Computed values

Cu₃NiAl₄ (R3)
functional: r2SCAN+rVV10
density of states within about 0.2 eV of the Fermi level: 0.225 states/eV per atom

CaLiO₂ (P4/mmm)
functional: SevenNet-0 (machine-learned potential)
formation energy: -2.0 eV per atom

AuAg₇InSn (Pm)
functional: LAK
density of states within about 0.2 eV of the Fermi level: 0.315 states/eV per atom

VPdTe₂S₂ (P2/m)
functional: DFT-r2SCAN
density of states within about 0.2 eV of the Fermi level: 0.604 states/eV per atom

ordered ZnSe₀.₅Te₀.₅ (P4̄m2)
functional: DFT-PBEsol
lattice constant a: 4.146 Å
lattice constant c: 5.834 Å
density: 5.587 g/cm³
mean distance to the nearest neighbour: 2.504 Å
shortest distance from Te to its first shell of neighbours: 2.600 Å
longest distance from Te to its first shell of neighbours: 2.600 Å

Co (Fd3̄m)
functional: RPBE
magnetic moment: 1.8 μB per atom
experiment: Co (close-packed): saturation moment per atom = 1.7 μB

Zr₃O (P6₃22), +0.5% biaxial strain parallel to (101̄0)
functional: DFT-PBEsol
remark: doubtful: the average over energy may be far from the value at the Fermi level itself, and can even change the other way
density of states within about 0.2 eV of the Fermi level: 0.713 states/eV per atom

W2Mo2S7Se (P3m1), -1% biaxial strain in the (0001) plane
functional: DFT (LDA)
electron effective mass: 0.56 electron masses

Ba2ZrTiS6 (P-3m1)
functional: PET-OMat-S (machine-learned potential)
remark: without LO-TO splitting
highest zone-center phonon: 378 cm⁻¹

In2GaAlO6 (Cm)
functional: DFT (LDA)
formation energy: -2.2 eV per atom

ordered In₀.₅Ga₀.₅S (R3m)
functional: PET-OMat-S+D3(BJ) (machine-learned potential)
shear modulus (Hill average): 18.55 GPa
Young's modulus (Hill average): 46.42 GPa
elastic constant C11: 87.00 GPa
elastic constant C12: 23.60 GPa
elastic constant C13: 10.42 GPa
elastic constant C33: 40.79 GPa

SnGeSiTe₆ (Cc)
functional: SevenNet-0 (machine-learned potential)
remark: doubtful: it relaxed to a cell whose proportions differ from the given one's by over 8%
bulk modulus: 8 GPa

Ga5AlN4P2 (Cm)
functional: DFT (LDA)
computed band gap: 0.0 eV

Hf₂ZrSnO₈ (Pmm2), at the lattice parameters of Hf₂ZrTiO₈
functional: DFT-PBEsol
mean distance to the nearest neighbour: 2.040 Å
mean distance from the Sn site to its 4 nearest neighbours: 2.044 Å

Ta3VS10 (Pm)
functional: DFT-PBEsol
electron effective mass: 1.57 electron masses

W3MoO12 (P4), -1% biaxial strain in the (001) plane
functional: PET-OMAD-S (machine-learned potential)
volume: 13 Å³ per atom